DFT results

Calculations on EuSi2 (europium disilicide) (I41/amd, no. 141) with r²SCAN yield a states at the Fermi level of 0.34 per eV per atom. With r2SCAN+U shifted to the HSE06 gap, we obtain for F5 Sr1 V1 (P21/c, no. 14) an onset of direct absorption at 1 per μm of 3.59 eV, a calculated onset above band gap of 0.00 eV, an onset of direct absorption at 10 per μm of 3.62 eV, a direct absorption at 589 nm of 0.00 per μm and an efficiency of an ideal solar cell 0.5 μm thick by direct absorption of 0.6 %. With r²SCAN, we obtain for Au2 Bi1 Cu2 (P4/mbm, no. 127) a colour CIELAB (L*) of 85, a colour CIELAB (a*) of 0.00, a colour CIELAB (b*) of 2 and a colour CIELAB (C*) of 2. Calculations on CoIn2 (P-1) with r²SCAN yield a net moment of 0.21 μB per atom. With r²SCAN, we obtain for Ca2RhAuN (P4/mmm) a permittivity at 633 nm (ε1) of -3.7 and a permittivity at 633 nm (ε2) of 14. Calculations on Br6 Ca1 K1 Ti1 (C2/c, no. 15) with r2SCAN+U+rVV10 yield an effective density of valence states at 300 K of 2.2e+20 per cm³, a distance to the next valence band of its spin of 0.00 eV and a distance to the valence top of the other spin of 1.10 eV. Calculations on Ba1 Ga1 Sn1 Zn2 (I4mm, no. 107) with r²SCAN yield a plasma frequency of 4.54 eV, a rms Fermi velocity of 7.50 ×10⁵ m/s, a resistivity times mean free path of 19.1 ×10⁻¹⁶ Ω m², a lowest plasma frequency of 3.95 eV, a highest plasma frequency of 4.80 eV and a resistivity times mean free path along best axis of 18.1 ×10⁻¹⁶ Ω m². Calculations on As2 Ca1 Cr1 O7 (P21/c, no. 14) with r2SCAN+U shifted to the HSE06 gap yield a refractive index at 589 nm (at 34° from c) of 1.80, a refractive index at 589 nm (at 55° from a) of 1.80 and a refractive index at 589 nm (along b) of 1.82. With r2SCAN+U, we obtain for Fe1 La2 Li1 O6 (R-3, no. 148) an elastic constant (C11) of 190 GPa, an elastic constant (C12) of 87.1 GPa, an elastic constant (C13) of 86.5 GPa, an elastic constant (C33) of 268 GPa, an elastic constant (C44) of 80.8 GPa and an elastic constant (C14) of 9.4 GPa. Calculations on Al1 Mg1 Y2 (Fm-3m, no. 225) with r²SCAN yield a nearest neighbours (Y–Al) of 3.19 Å and a nearest neighbours (Y–Mg) of 3.19 Å. Calculations on Ce2 Rb3 Te6 Y1 (C2/m, no. 12) with r2SCAN+rVV10 yield an electron mass (along a) of 13 m_e and an electron mass (along b) of 13 m_e. With r2SCAN+rVV10 shifted to the HSE06 gap, we obtain for Ag1 At1 Te1 (C2/m, no. 12) a calculated onset above band gap of 0.00 eV, an onset of direct absorption at 10 per μm of 1.10 eV, a direct absorption at 589 nm of 40 per μm and an efficiency of an ideal solar cell 0.5 μm thick by direct absorption of 24.8 %. Calculations on Cl4 Gd1 Rb1 (P-1, no. 2) with r2SCAN+rVV10 shifted to the HSE06 gap yield a refractive index at 589 nm (at 28° from b) of 1.70, a refractive index at 589 nm (at 38° from a) of 1.72 and a refractive index at 589 nm (nearly perpendicular to the ab plane) of 1.74. Calculations on Zr3PN (Cmcm) with r²SCAN yield an energy of formation of -1.55 eV per atom. With r²SCAN, we obtain for Ce2 Hf1 N6 Sr3 (C2/m, no. 12) an energy of formation of -1.45 eV per atom. Calculations on B2 Hf2 Ni1 (Cmmm, no. 65) with r²SCAN yield a states at the Fermi level of 0.42 per eV per atom.